Calculated properties

formula, symmetry, method, remark, formation energy [eV per atom]
KGaF4, I-4m2, DFT-PBE, -, -2.6
Pb4S3Se, C2/m, r2SCAN+rVV10, doubtful: it includes the strain energy of another functional's geometry, -0.7
RbVGe3O8, Cm, PBE+U, -, -2.2
TlGaS2, P-6m2, r2SCAN+D3(BJ)-ATM+SOC, -, -0.5